Simulation summary

Mg3IrO6 (space group R3) was studied in DFT-r2SCAN, where its ρ_calc equals 5.74 g cm⁻³ and its cohesive energy of the solid equals 5.00 eV/atom.
trigonal ScTiSbO6 (space group P321) was studied in r²SCAN+rVV10, where its ρ_calc equals 5.25 g cm⁻³ and its cohesive energy of the solid equals 6.03 eV/atom.
Within r²SCAN+rVV10, monoclinic Sc2S3 (scandium(III) sulfide) (space group P2_1/m) is found to have a ρ_calc of 2.88 g cm⁻³ and a cohesive energy of the solid of 5.71 eV/atom. Measurements on Sc2S3 (Fddd) find a cohesive energy of 5.71 eV per atom (heats of formation). Measurements on Sc2S3 (orthorhombic, Fddd) find a density of 2.91 g/cm³ (298 K).
Within DFT-r2SCAN, triclinic lanthanum scandium germanide (LaSc2Ge3) (space group P-1) is found to have a ρ_calc of 5.59 g cm⁻³, a decomposition energy (negative if stable) of 76 meV per atom, a cohesive energy of the solid of 4.78 eV/atom and a total density of states (TDOS) at EF of 0.50 per eV per atom.